formula, symmetry, case, method, remark, result
Y3Fe2B2N3, I4/mmm, -, LDA, -, density of states within about 0.2 eV of the Fermi level 0.286 states/eV per atom; spin polarisation near the Fermi level -34.66 %; largest spin moment on one atom 1.282 μB
SrZnAsF, -, "(100) film, about 8 Å thick, with Sb for the outermost As", HSEsol, -, theoretical smallest direct gap 1.219 eV
Hf5Se4, I4/m, "sulfur dopant on a selenium site, 1 out of 12", PBEsol, -, density of states within about 0.4 eV of the Fermi level 0.491 states/eV per atom
Ti4Ru5Ga, P4/mmm, -, r2SCAN, -, formation energy -0.79 eV/atom
ordered Ta0.5Nb0.5Ge2, C2/m, "neutral tantalum-on-niobium antisite, 48-atom cell, chemical potentials of the pure elements", HSE06, doubtful: it includes the strain energy of another functional's geometry, formation energy 0.29 eV
SrTa2Nb2O6, P4/mmm, "neutral oxygen monovacancy (4-fold site), supercell of 33 atoms", r2SCAN-L, -, density of states within about 0.4 eV of the Fermi level 0.326 states/eV per atom
ScTa3Nb5, Imm2, -, LDA, doubtful: it includes the strain energy of another functional's geometry, energy of mixing from ScNb8 and ScTa8 in the I4/mmm structure 0.736 meV/atom
Ca4Pd2Au, R-3m, "(0001) facet, 8.1 Å slab", PBEsol, -, surface energy 0.54 J/m2